First-principles data

## gaseous CHF2Br, name: bromodifluoromethane
ωB97M-V//ωB97X-D3(BJ) results
contribution of carbon 2p atomic orbitals to the molecular orbital holding the excess electron in the dissociated anion: 65 %
contribution of fluorine 2p atomic orbitals to the molecular orbital holding the excess electron in the dissociated anion: 18 %
contribution of carbon 2s atomic orbitals to the molecular orbital holding the excess electron in the dissociated anion: 11 %
proportion of the fragmented anion's extra-electron orbital not accounted for by shells occupied in the isolated atoms: 6 %
root-mean-square (RMS) radius of the attached electron's orbital in the fragmented anion: 1.1 Å

## gaseous Ru(CO)4(CNMe), name: tetracarbonyl(methyl isocyanide)ruthenium
ωB97M-V//ωB97X-D3(BJ) results
contribution of carbon 2p atomic orbitals to the molecular orbital holding the excess electron in the dissociated anion: 42 %
contribution of ruthenium 4d atomic orbitals to the molecular orbital holding the excess electron in the dissociated anion: 20 %
contribution of oxygen 2p atomic orbitals to the molecular orbital holding the excess electron in the dissociated anion: 19 %
contribution of carbon 2s atomic orbitals to the molecular orbital holding the excess electron in the dissociated anion: 8 %
proportion of the fragmented anion's extra-electron orbital not accounted for by shells occupied in the isolated atoms: 7 %
root-mean-square (RMS) radius of the attached electron's orbital in the fragmented anion: 2.1 Å